First-principles data

Crystal; Symmetry; Functional; Remark; Result
MgPb3S4; P3m1; GLLB-SC; -; calculated band gap 2.51 eV
Sn3PbO6; R3; PBEsol; -; bulk modulus 27 GPa
PPd5Sc; P4/mmm, no. 123; PBEsol+DMFT; -; "largest persistent d-electron local moment in the paramagnet 0.013 Bohr magnetons; largest equal-time local magnetic moment of any d shell 0.722 Bohr magnetons; quasi-particle mass in units of the bare band mass 1.022"
In2O7Ti2; C2/m, no. 12; r²SCAN; doubtful; conduction-band effective mass 0.88 m_0